We ran PBE+D3(BJ) on a sheet of VSe2 (P-3m1) (1 layer) (remark: not the ground state) and found that its cleavage energy is 0.60 J m-2.